Compound	Symmetry	Case	Method	Remark	Result
amorphous In-Ga-Zn-O (In:Ga:Zn = 3:1:1)	-	In atom (neighbours O at 2.12, 2.17, 2.17, 2.20 and 2.36 Å; H at 1.93 Å; nearest metal In at 3.16 Å; 1.93 Å from the defect) at an O vacancy holding two H (charge +2; as one H on metal and a hydroxyl; the missing O was bonded to 3 In and 1 Zn; nearest metals In at 2.1 Å, In at 2.2 Å, Zn at 2.7 Å, In at 2.7 Å and Zn at 2.9 Å)	HSE06 ΔSCF on r2SCAN geometries	not checked against measurements; a learned potential made the glass; without the cell's charged background, about 0.2 eV higher per unit of positive charge	indium 3d core-level binding energy minus its mean value in the film without defects 0.04 eV
monoclinic zirconia	#14	scandium–tantalum defect pair (Sc_Zr–Ta_Zr), charge -1, spin 1/2, about C1 symmetry, nucleus: Zr with 7 O at 2.06 to 2.26 Å, 3.47 Å from the atom with the most spin	r2SCAN on HSE06 geometries	-	net spin within the atom's Voronoi cell 0.021 electrons
α-cristobalite SiO2(101) with 4.9 single silanols per nm²	-	reaction In-O-H* + AlMe3 → In-O-AlMe2* + CH4 (next cycle's ligand exchange; following O-H* + InMe3 → O-InMe2* + CH4 and then O-InMe2* + H2O → O-InMe(OH)* + CH4 and then O-InMe(OH)* + H2O → O-In(OH)2* + CH4; the grafted In is bonded to one O and one OH of the surface), 1.63 nm² cell	RPBE//r2SCAN+rVV10	r2SCAN+rVV10 missed its lab check on barriers; the barrier counts from a state in which a bond has already changed; the starting surface has a lower form	E(TS) − E(separated reactants) -0.28 eV; reverse barrier, largest rise from a minimum to a saddle 1.26 eV
short-circuited Mo(110)/Hf0.5Zr0.5O2(001)/Mo(110) capacitor with a polar Pca2_1 film	-	8 cation planes thick, ordered alloy, bcc Mo strained to fit the film, single domain, polarization counted from cubic fluorite, with Ge in place of all the outermost cations at its top interface, polarized toward the top interface, planes counted from the interface that the polarization points away from	r2SCAN+rVV10	not checked against measurements; an interface reacted	electronic density of states D(EF) in cation layer 1 0.10 per eV per cation; electronic density of states D(EF) in cation layer 2 0.0060 per eV per cation; electronic density of states D(EF) in cation layer 3 0.00035 per eV per cation; electronic density of states D(EF) in cation layer 4 3.9e-05 per eV per cation; electronic density of states D(EF) in cation layer 5 0.00024 per eV per cation; electronic density of states D(EF) in cation layer 6 0.0017 per eV per cation
bare (110)-oriented Mo	-	band of the rock of CH3 bonded to N (the highest in wavenumber of 4 such; one mode per cell) at the reacting site before the step NMe2* → NMe* + CH3* (earlier: NMe2 is adsorbed alone), 1.1 nm² cell	r2SCAN+rVV10	-	portion of the band attributable to the stated motion 74 %
polar orthorhombic hafnium oxide	#29	carbon–fluorine defect pair (C_O–F_O), charge 0, spin 1/2, on the O site with 3 Hf at a mean 2.10 Å and the O site with 4 Hf at a mean 2.18 Å, about C1 symmetry, nucleus: O with 3 Hf at 2.01 to 2.17 Å, 2.82 Å from the atom with the most spin	r2SCAN on HSE06 geometries	this charge is never the stable one; the electron may be partly the host's own	oxygen-17 quadrupole coupling constant (QCC) 1.66 MHz; net spin within the atom's Voronoi cell 0.019 electrons
pre-reaction complex of the gas-phase ligand exchange Si(OCH3)4 + AlCl3 → SiCl(OCH3)3 + Al(CH3O)Cl2	-	singlet	ωB97X-D3(BJ)	-	r(Al–O) for the bond made in the reaction 1.88 Å; Mayer bond order for the aluminum–oxygen bond established in the course of the reaction 0.61
aluminum nitride	#186	(10-10) cleavage with Mn replacing Al atoms at the fracture plane, wurtzite structure, 1.62 Mn per nm² or 1 per 4 primitive cells of the plane, neutral cell, cut between atomic planes 1.79 Å apart, with Al and N outermost on both sides	HSE06 on r2SCAN geometries	not checked against measurements; may depend on the slab's thickness	change in relaxed work of separation per Mn atom (bulk-to-surface segregation energy, negative if embrittling) -1.37 eV; relative change in relaxed cleavage energy compared with the pristine crystal -7.6 %; ideal work of separation to form two relaxed surfaces 4.32 J/m2
diffusion of the pair of substitutional P and a vacancy on Si sites along the (114)[1-10] symmetric tilt grain boundary in C11b MoSi2	-	-	r²SCAN	not checked against measurements	defect segregation energy with respect to bulk MoSi2 (negative = bound) -1.99 eV
cubic boron arsenide	#216	cadmium-on-boron substitution	DD-RSH-CAM	not converged with the cell's size; this method missed its lab check	ε(+/0) − Ev 0.18 eV; Ec − ε(+/0) 1.61 eV; ε(0/−) − Ev 0.57 eV; Ec − ε(0/−) 1.22 eV
fluorine substituting for oxygen in amorphous indium gallium oxide with In:Ga = 1:1	-	at an O site originally bonded to Ga at 1.83 Å, In at 2.11 Å, In at 2.16 Å	HSE06 (relaxed in HSE06)	a learned potential made the glass; not checked against measurements; one site in one model	Fermi level, counted upwards from the conduction band minimum, at which the ion takes two electrons and parts into a neutral O vacancy and a distant ion (charge +1) 0.61 eV
Si vacancy near the interface of a ZrO2/SiO2 stack on Si(001)	-	1.7 Å into the Si from interface 1, the upper (001) face of Si against SiO2, at a site bonded to 4 Si	HSE06	one site in one model; includes a wider rearrangement of the stack; this method missed its lab check	unrelaxed charge transition level (0 → -1, initial-state geometry) with respect to the valence band top of Si 0.84 eV; Franck-Condon relaxation energy in charge state -1 after the vertical transition from 0 0.20 eV; unrelaxed charge transition level (-1 → 0, initial-state geometry) with respect to the valence band top of Si 0.47 eV; Franck-Condon relaxation energy in charge state 0 after the vertical transition from -1 0.18 eV; ΔQ between the relaxed geometries of charge states 0 and -1 2.3 amu^½ Å